{"formula": "wurtzite GaN with Sc on 33.3% of the cation sites", "case": "(0001) film at 0% biaxial strain, one quasi-random Ga32Sc16N48 cell", "xc": "r²SCAN+rVV10", "Ga effective coordination number": 4.0, "mean interatomic distance from Ga to its bonded neighbors [Å]": 1.960, "Sc effective coordination number": 4.0, "mean interatomic distance from Sc to its bonded neighbors [Å]": 2.076, "N effective coordination number": 3.9, "mean interatomic distance from N to its bonded neighbors [Å]": 1.991}
{"formula": "layered hexagonal (held flat) GaN with Ca on 16.7% of the cation sites and Ta on 8.33% of the cation sites", "case": "stress-free, one quasi-random Ga36Ca8Ta4N48 cell", "xc": "r²SCAN+rVV10", "Ga effective coordination number": 3.8, "mean interatomic distance from Ga to its bonded neighbors [Å]": 1.984, "Ca effective coordination number": 4.8, "mean interatomic distance from Ca to its bonded neighbors [Å]": 2.277, "Ta effective coordination number": 4.2, "mean interatomic distance from Ta to its bonded neighbors [Å]": 2.000}
{"formula": "polar orthorhombic (Pca21) Hf0.5Zr0.5O2 with Ga on 6.25% of the cation sites and compensating vacancies on 1.56% of the O sites", "case": "(111) film at +2% biaxial strain, one quasi-random Hf15Zr15Ga2O63 cell", "xc": "r²SCAN+rVV10", "Ga effective coordination number": 5.1, "mean interatomic distance from Ga to its bonded neighbors [Å]": 1.980, "Hf effective coordination number": 6.5, "mean interatomic distance from Hf to its bonded neighbors [Å]": 2.132, "Zr effective coordination number": 6.4, "mean interatomic distance from Zr to its bonded neighbors [Å]": 2.142}
{"formula": "B3-type GaN with cation-site occupancies of 8.33% Mg and 8.33% Si", "case": "0 GPa, Ga₄₀Mg₄Si₄N₄₈ quasirandom supercell, single configuration", "xc": "r²SCAN+rVV10", "Ga effective coordination number": 4.0, "mean interatomic distance from Ga to its bonded neighbors [Å]": 1.942, "Si effective coordination number": 3.9, "mean interatomic distance from Si to its bonded neighbors [Å]": 1.774, "Mg effective coordination number": 4.0, "mean interatomic distance from Mg to its bonded neighbors [Å]": 2.028}
{"formula": "anion-substituted WZ GaN ([P] = 4.17% of anions)", "case": "unstrained Ga₄₈P₂N₄₆ supercell", "xc": "r²SCAN+rVV10", "Ga effective coordination number": 3.9, "mean interatomic distance from Ga to its bonded neighbors [Å]": 1.955, "N effective coordination number": 4.0, "mean interatomic distance from N to its bonded neighbors [Å]": 1.951, "P effective coordination number": 4.0, "mean interatomic distance from P to its bonded neighbors [Å]": 2.232}
{"formula": "polar orthorhombic (Pca21) ZrO₂ with Ga on 3.12% of the cation sites and Ta on 3.12% of the cation sites", "case": "0 GPa, Zr₃₀GaTaO₆₄ quasirandom supercell, single configuration", "xc": "r²SCAN+rVV10", "Ga effective coordination number": 5.4, "mean interatomic distance from Ga to its bonded neighbors [Å]": 2.018, "Zr effective coordination number": 6.7, "mean interatomic distance from Zr to its bonded neighbors [Å]": 2.143, "Ta effective coordination number": 6.5, "mean interatomic distance from Ta to its bonded neighbors [Å]": 2.041}
{"formula": "wurtzite GaN with Zn on 25% of the cation sites and W on 8.33% of the cation sites", "case": "stress-free, one quasi-random Ga32Zn12W4N48 cell", "xc": "r²SCAN+rVV10", "Ga effective coordination number": 3.8, "mean interatomic distance from Ga to its bonded neighbors [Å]": 1.940, "W effective coordination number": 3.9, "mean interatomic distance from W to its bonded neighbors [Å]": 1.873, "Zn effective coordination number": 3.7, "mean interatomic distance from Zn to its bonded neighbors [Å]": 2.008}
{"formula": "GaN (wurtzite), Gd content 16.7% of cation sites", "case": "(0001) growth plane, 0% biaxial strain, disorder represented by a single quasi-random Ga₄₀Gd₈N₄₈ supercell", "xc": "r²SCAN+rVV10", "Ga effective coordination number": 4.0, "mean interatomic distance from Ga to its bonded neighbors [Å]": 1.960, "Gd effective coordination number": 4.0, "mean interatomic distance from Gd to its bonded neighbors [Å]": 2.244, "N effective coordination number": 3.7, "mean interatomic distance from N to its bonded neighbors [Å]": 1.978}
{"formula": "h-BN-like Ga₀.₇₅Sc₀.₂₅N with 12.5% In substitution on the cation sublattice, layers constrained to be planar", "case": "0 GPa, Ga₃₀Sc₁₂In₆N₄₈ quasirandom supercell, single configuration", "xc": "r²SCAN+rVV10", "Ga effective coordination number": 3.8, "mean interatomic distance from Ga to its bonded neighbors [Å]": 1.984, "In effective coordination number": 4.6, "mean interatomic distance from In to its bonded neighbors [Å]": 2.177, "Sc effective coordination number": 4.6, "mean interatomic distance from Sc to its bonded neighbors [Å]": 2.128}
{"formula": "wurtzite GaN alloyed with Ca and Ta at 4.17% and 2.08% of the cation sites, respectively", "case": "0 GPa, Ga₄₅Ca₂TaN₄₈ quasirandom supercell, single configuration", "xc": "r²SCAN+rVV10", "Ga effective coordination number": 4.0, "mean interatomic distance from Ga to its bonded neighbors [Å]": 1.947, "Ca effective coordination number": 4.0, "mean interatomic distance from Ca to its bonded neighbors [Å]": 2.236, "Ta effective coordination number": 4.0, "mean interatomic distance from Ta to its bonded neighbors [Å]": 1.948}
{"formula": "layered hexagonal (held flat) GaN with Ca on 8.33% of the cation sites and Si on 8.33% of the cation sites", "case": "stress-free, one quasi-random Ga40Ca4Si4N48 cell", "xc": "r²SCAN+rVV10", "Ga effective coordination number": 3.8, "mean interatomic distance from Ga to its bonded neighbors [Å]": 1.969, "Ca effective coordination number": 4.6, "mean interatomic distance from Ca to its bonded neighbors [Å]": 2.241, "Si effective coordination number": 4.4, "mean interatomic distance from Si to its bonded neighbors [Å]": 1.855}
{"formula": "zinc blende GaN doped with 4.17% Yb on the cation sites", "case": "0 GPa, Ga₄₆Yb₂N₄₈ quasirandom supercell, single configuration", "xc": "r²SCAN+rVV10", "Ga effective coordination number": 4.0, "mean interatomic distance from Ga to its bonded neighbors [Å]": 1.948, "Yb effective coordination number": 4.0, "mean interatomic distance from Yb to its bonded neighbors [Å]": 2.151, "N effective coordination number": 4.0, "mean interatomic distance from N to its bonded neighbors [Å]": 1.952}
{"formula": "Al₀.₇₅Sc₀.₂₅N (wurtzite), Ga content 50% of cation sites", "case": "0 GPa, Ga₂₄Sc₁₂Al₁₂N₄₈ quasirandom supercell, single configuration", "xc": "r²SCAN+rVV10", "Ga effective coordination number": 4.0, "mean interatomic distance from Ga to its bonded neighbors [Å]": 1.955, "Al effective coordination number": 4.0, "mean interatomic distance from Al to its bonded neighbors [Å]": 1.900, "Sc effective coordination number": 4.0, "mean interatomic distance from Sc to its bonded neighbors [Å]": 2.075}
{"formula": "O-doped rock-salt (Fm3̄m) GaN with 12.5% O on the anion sublattice and 4.17% charge-compensating vacancies on the cation sublattice", "case": "unstrained Ga₄₆N₄₂O₆ supercell", "xc": "r²SCAN+rVV10", "Ga effective coordination number": 5.7, "mean interatomic distance from Ga to its bonded neighbors [Å]": 2.083, "N effective coordination number": 5.6, "mean interatomic distance from N to its bonded neighbors [Å]": 2.081, "O effective coordination number": 4.9, "mean interatomic distance from O to its bonded neighbors [Å]": 2.099}
{"formula": "(Zn, Zr)-codoped GaN in the rocksalt structure (25% and 25% of cation sites, respectively)", "case": "0 GPa, Ga₂₄Zn₁₂Zr₁₂N₄₈ quasirandom supercell, single configuration", "xc": "r²SCAN+rVV10", "Ga effective coordination number": 5.6, "mean interatomic distance from Ga to its bonded neighbors [Å]": 2.120, "Zr effective coordination number": 5.8, "mean interatomic distance from Zr to its bonded neighbors [Å]": 2.194, "Zn effective coordination number": 5.6, "mean interatomic distance from Zn to its bonded neighbors [Å]": 2.217}
{"formula": "NaCl-type GaN with Er substituting 25% of the cations", "case": "0 GPa, Ga₃₆Er₁₂N₄₈ quasirandom supercell, single configuration", "xc": "r²SCAN+rVV10", "Ga effective coordination number": 4.9, "mean interatomic distance from Ga to its bonded neighbors [Å]": 2.081, "Er effective coordination number": 5.7, "mean interatomic distance from Er to its bonded neighbors [Å]": 2.329, "N effective coordination number": 4.7, "mean interatomic distance from N to its bonded neighbors [Å]": 2.122}